Calculated properties

| Crystal | Symmetry | System | Functional | Remark | Result |
|---|---|---|---|---|---|
| B1 indium(III) arsenide | - | indium-site copper, 1 in 16 | DFT-PBEsol | - | electronic DOS in a window of about ±0.4 eV centered on the Fermi energy 0.540 states/eV per atom |
| Hf6PtTe2 | P31m | neutral Te-on-Hf antisite (11-fold site), 27-atom cell | OFR2 | - | electronic DOS in a window of about ±0.4 eV centered on the Fermi energy 0.633 states/eV per atom |
| VIr7 | #225 | neutral iridium vacancy (next to 10 Ir and 2 V), 32-atom cell | DFT-r2SCAN | - | electronic DOS in a window of about ±0.4 eV centered on the Fermi energy 0.826 states/eV per atom |
| PdNiCuSn | #47 | palladium-site silver, 25% Ag | DFT-HSE06 | - | electronic DOS in a window of about ±0.4 eV centered on the Fermi energy 0.334 states/eV per atom |
| vanadium aluminium carbide MAX phase | - | neutral carbon on the aluminum site, 32-atom cell | DFT-r2SCAN | - | electronic DOS in a window of about ±0.4 eV centered on the Fermi energy 0.584 states/eV per atom |
| Y3PS2 | #164 | neutral interstitial phosphorus, 24-atom cell | DFT (LDA) | - | electronic DOS in a window of about ±0.4 eV centered on the Fermi energy 0.270 states/eV per atom |
| SrAgVTe3 | #11 | neutral vanadium on the tellurium site (next to 1 Ag and 2 V), 24-atom cell | r2SCAN+D3(BJ) | - | electronic DOS in a window of about ±0.4 eV centered on the Fermi energy 0.338 states/eV per atom; spin polarization near the Fermi level 89.50 %; cell spin magnetic moment 13 μ_B; maximum local spin moment 2.733 μ_B |
| RuRhCo | #156 | - | DFT-PBEsol | - | electronic DOS in a window of about ±0.4 eV centered on the Fermi energy 1.292 states/eV per atom; spin polarization near the Fermi level -8.18 %; maximum local spin moment 1.433 μ_B |
| MgLaPtGe2 | I-4m2 | neutral La vacancy, 25-atom cell | DFT-PBEsol | - | electronic DOS in a window of about ±0.4 eV centered on the Fermi energy 0.323 states/eV per atom |
| BaNiCu2 | #166 | copper-site palladium, 1 in 16 | vdW-DF2 | - | electronic DOS in a window of about ±0.4 eV centered on the Fermi energy 0.623 states/eV per atom |
| chi-WCo3 | - | tungsten-site niobium, 1 in 6 | PBEsol+SOC | - | electronic DOS in a window of about ±0.4 eV centered on the Fermi energy 0.884 states/eV per atom; cell spin magnetic moment 5.147 μ_B; maximum local spin moment 0.363 μ_B; highest atom-resolved orbital moment mL in absolute value 0.014 μ_B |
| SrRuIr2Ga4 | #166 | ruthenium-site gold, 1 in 4 | DFT-HSE06 | - | electronic DOS in a window of about ±0.4 eV centered on the Fermi energy 0.250 states/eV per atom |
| Ca2CuO3 | Immm | F substituting for O (next to 2 Cu), 1 in 15 | DFT-HSE06 | doubtful: the average over energy may be far from the value at the Fermi level itself, and can even change the other way | electronic DOS in a window of about ±0.4 eV centered on the Fermi energy 0.062 states/eV per atom |
| Hf6PtIn2 | #189 | neutral hafnium on the indium site, 27-atom cell | optB88-vdW | - | electronic DOS in a window of about ±0.4 eV centered on the Fermi energy 0.930 states/eV per atom |
| Ti4AuN3 | #194 | - | HSE12s+SOC | - | electronic DOS in a window of about ±0.4 eV centered on the Fermi energy 0.314 states/eV per atom |
| HfSbSe4 | #12 | neutral hafnium vacancy, 36-atom cell | rVV10 | - | electronic DOS in a window of about ±0.4 eV centered on the Fermi energy 0.647 states/eV per atom |
| SrMo2Si2C | P4/mmm | P substituting for C, 1 in 4 | DFT-PBEsol | - | electronic DOS in a window of about ±0.4 eV centered on the Fermi energy 0.513 states/eV per atom |
| Ru2PtCuAl2 | #123 | platinum-site palladium, 1 in 4 | DFT-r2SCAN | - | electronic DOS in a window of about ±0.4 eV centered on the Fermi energy 0.786 states/eV per atom |
| Sc5Si2As | Fmmm | neutral As vacancy, 32-atom cell | DFT-r2SCAN | - | electronic DOS in a window of about ±0.4 eV centered on the Fermi energy 1.016 states/eV per atom |
| CaNiRuGe2 | I-4m2 | neutral N interstitial, 25-atom cell | DFT (LDA) | - | electronic DOS in a window of about ±0.4 eV centered on the Fermi energy 0.452 states/eV per atom |
| Ag5Cu4 | #146 | - | rMS-RPBEl | - | electronic DOS in a window of about ±0.4 eV centered on the Fermi energy 0.284 states/eV per atom |
| Hf2IrSi2 | C2/m | Bi substituting for Si, 1 in 12 | SOGGA | - | electronic DOS in a window of about ±0.4 eV centered on the Fermi energy 0.367 states/eV per atom |
| PdZn3 | #12 | - | r2SCAN+rVV10 | - | electronic DOS in a window of about ±0.4 eV centered on the Fermi energy 0.269 states/eV per atom |
| MnAu2Ga | Fm-3m | Ge substituting for Ga, 1 in 8 | DFT-PBEsol | - | electronic DOS in a window of about ±0.4 eV centered on the Fermi energy 0.403 states/eV per atom; spin polarization near the Fermi level -19.10 %; maximum local spin moment 3.868 μ_B |
| Hf4IrAs | #124 | - | DFT-PBEsol | - | electronic DOS in a window of about ±0.4 eV centered on the Fermi energy 0.821 states/eV per atom |
| IrNiCu4Ag | #8 | - | DFT-PBEsol | - | electronic DOS in a window of about ±0.4 eV centered on the Fermi energy 0.708 states/eV per atom; enthalpy of mixing ΔH_mix from the Cm end members IrNiCu5 and IrNiAg5 46.91 meV/atom |
| TiV3C2Ge2 | #156 | germanium-site aluminum (6-fold site), 1 in 8 | HISS | - | electronic DOS in a window of about ±0.4 eV centered on the Fermi energy 0.360 states/eV per atom |
| CrPt5P | P4/mmm | neutral Cr vacancy, 28-atom cell | DFT-r2SCAN | - | electronic DOS in a window of about ±0.4 eV centered on the Fermi energy 0.658 states/eV per atom; spin polarization near the Fermi level 48.23 %; cell spin magnetic moment 9.091 μ_B; maximum local spin moment 3.281 μ_B |
| Mo4ReS5Se5 | #1 | selenium-site chlorine (site 4 of 5), 1 in 10 | HSE06+D3(BJ) | doubtful: the cells may differ in a second way, such as a distortion that only some of them made, so their differences needn't come from the stated change | electronic DOS in a window of about ±0.4 eV centered on the Fermi energy 0.113 states/eV per atom; spin polarization near the Fermi level -2.79 %; cell spin magnetic moment 1.002 μ_B; maximum local spin moment 0.639 μ_B |
| AlB2-type MgB2 | P6/mmm | Zn substituting for Mg, 1 in 24 | HISS | - | electronic DOS in a window of about ±0.4 eV centered on the Fermi energy 0.152 states/eV per atom |
| FeCo2PdNi4 | P-4m2 | neutral Ni vacancy (next to 4 Co, 2 Fe, 4 Ni and 2 Pd), 32-atom cell | DFT-PBEsol | - | electronic DOS in a window of about ±0.4 eV centered on the Fermi energy 1.162 states/eV per atom; spin polarization near the Fermi level -57.63 %; cell spin magnetic moment 35.07 μ_B; maximum local spin moment 2.732 μ_B |
| La2ScPt4Ga3 | #115 | neutral carbon interstitial defect, 30-atom cell | HISS | - | electronic DOS in a window of about ±0.4 eV centered on the Fermi energy 0.434 states/eV per atom |